{"formula": "Ru(0001) (bare) versus SiOCH, represented by methylated amorphous SiO2 with 2.8 Si–CH3 and 1.4 OH per nm²", "case": "initial uptake of (1,3-cyclohexadiene)(p-cymene)ruthenium after the inhibitor acetic acid (100 Pa; a layer with a one-molecule gap in each cell wherever it stays, which leaves SiOCH with none), partial pressure of the precursor: 10 Pa", "xc": "transition-state theory on optB88-vdW//r2SCAN+rVV10 (no better than guessing on published processes)", "remark": "r2SCAN+rVV10 missed its lab check on sticking probabilities; first steps on ideal surfaces, not a film's selectivity; one patch of a glass that a learned potential made; the limits are for a further step that takes 1 s or no time; the slab may have a lower form; this approach missed its lab check on selectivity; uptake on Ru(0001) is rough; uptake on SiOCH may be too low", "lower bound on the base-10 logarithm of the uptake rate on Ru(0001) relative to SiOCH at 150 °C": -12.9, "lower bound on the base-10 logarithm of the uptake rate on Ru(0001) relative to SiOCH at 250 °C": -10.3, "lower bound on the base-10 logarithm of the uptake rate on Ru(0001) relative to SiOCH at 350 °C": -8.6, "upper limit of log10 of the uptake rate on Ru(0001) over that on SiOCH at 150 °C": -7.2, "upper limit of log10 of the uptake rate on Ru(0001) over that on SiOCH at 250 °C": -3.3, "upper limit of log10 of the uptake rate on Ru(0001) over that on SiOCH at 350 °C": -0.5}